formula; case; theory; remark; result
clean (0001) surface of ruthenium; reaction MoO2(acac)2 → MoO2(acac)* + acac* (MoO2(acac)2 = bis(acetylacetonato)dioxomolybdenum), supercell area of 1.57 nm²; rev-vdW-DF2//r2SCAN+rVV10; "r2SCAN+rVV10 missed its lab check on barriers; a higher saddle may lie on the way; an unconfirmed saddle"; ETS − E(separated reactants) -2.64 eV
amorphous Al2O3 with 7.2 OH per nm²; "reaction O-H* + WOCl4 → O-WOCl3* + HCl at a full inhibitor layer of (dimethylamino)trimethylsilane (bound by SiMe3(NMe2) + H* → SiC3H9* + C2H7N; 2.7 per nm²), less one molecule per cell,, 1.11 nm² cell"; rev-vdW-DF2//r2SCAN+rVV10; "not checked against measurements; one patch of a glass that a learned potential made; the slab has a lower form"; "ETS − E(separated reactants) -0.60 eV; energy barrier with respect to the adsorbed state 0.52 eV; transition-state destabilization by the inhibitor (positive if raised), inhibited minus uninhibited surface at their respective best sites 0.49 eV; final-state energy with products adsorbed, relative to reactants at infinite separation -1.32 eV; reaction energy including product desorption, relative to the separated reactants -1.11 eV"
bare noncrystalline HfO₂; "reaction [C6H5N]H* + Ru(EtCp)2 → [C6H5N]Ru(EtCp)* + EtCpH (Ru(EtCp)2 = bis(ethylcyclopentadienyl)ruthenium) at a full inhibitor layer of aniline (bound by aniline → C6H6N* + H*; 1.7 per nm²), supercell area of 1.19 nm²"; HSE06-D3(BJ)//r2SCAN+rVV10; "not checked against measurements; one patch of a glass that a learned potential made"; "ETS − E(separated reactants) 2.38 eV; final-state energy with products adsorbed, relative to reactants at infinite separation 1.51 eV; reaction energy including product desorption, relative to the separated reactants 2.12 eV"
clean (111) surface of copper; "reaction [C4H9S]* + Hf(MeCp)2Me2 → Me* + [C4H9S]Hf(MeCp)2Me (Hf(MeCp)2Me2 = dimethylbis(methylcyclopentadienyl)hafnium) at a full inhibitor layer of butanethiol (bound by BuSH → C4H9S* + ½ H2; 6.1 per nm²), less one molecule per cell,, supercell area of 1.48 nm²"; rev-vdW-DF2//r2SCAN+rVV10; "not checked against measurements; an inhibitor lifts off the surface, over an unknown barrier; from a constrained structure, not a true saddle"; "ETS − E(separated reactants) 3.53 eV; energy barrier with respect to the adsorbed state 4.08 eV"
TiN(111) capped by 1 ML O in the next-layer N positions, with one in three O bearing H; reaction O-H* + WCl5 → O-WCl4* + HCl, supercell area of 0.93 nm²; optB88-vdW//r2SCAN+rVV10; "r2SCAN+rVV10 missed its lab check on barriers; a lower path may exist; other bonds change too"; ETS − E(separated reactants) -0.32 eV
clean (110) surface of tungsten; "reaction Al(iBu)3 → C12H26Al* + H* (by C-H scission; Al(iBu)3 = triisobutylaluminium) at a full inhibitor layer of butanethiol (bound by BuSH → C4H9S* + ½ H2; 6.1 per nm²), supercell area of 1.48 nm²"; r2SCAN+rVV10; "not checked against measurements; from a constrained structure, not a true saddle"; "ETS − E(separated reactants) 4.27 eV; energy barrier with respect to the adsorbed state 4.81 eV; transition-state destabilization by the inhibitor (positive if raised), inhibited minus uninhibited surface at their respective best sites 6.96 eV"
wurtzite-structure (B4) CoO(0001) with 5.7 bridging OH per nm², standing in for the native oxide of cobalt; "reaction [C5H7O2]* + MoO2Cl2 → Cl* + [C5H7O2]MoO2Cl* at a full inhibitor layer of acetylacetone (enol) (bound by Hacac + OH* → C5H7O2* + H2O; 2.8 per nm²), less one molecule per cell,, supercell area of 1.40 nm²"; HSE06-D3(BJ)//r2SCAN+rVV10; not checked against measurements; "ETS − E(separated reactants) -1.75 eV; final-state energy with products adsorbed, relative to reactants at infinite separation -2.19 eV"
La₂O₃(0001) (hexagonal, hydroxylated, 10.0 OH/nm²); "reaction O-H* + Hf(NMe2)4 → O-Hf(NMe2)3* + HNMe2 (Hf(NMe2)4 = tetrakis(dimethylamido)hafnium) at a full inhibitor layer of aniline (bound by aniline + OH* → C6H6N* + H2O; 3.3 per nm²), less one molecule per cell,, supercell area of 1.20 nm²"; rev-vdW-DF2//r2SCAN+rVV10; "not checked against measurements; the slab has a lower form; the surface has many forms, and lower ones may exist"; "ETS − E(separated reactants) 0.49 eV; energy barrier with respect to the adsorbed state 1.28 eV; transition-state destabilization by the inhibitor (positive if raised), inhibited minus uninhibited surface at their respective best sites 1.78 eV; final-state energy with products adsorbed, relative to reactants at infinite separation -0.46 eV; reaction energy including product desorption, relative to the separated reactants -0.72 eV"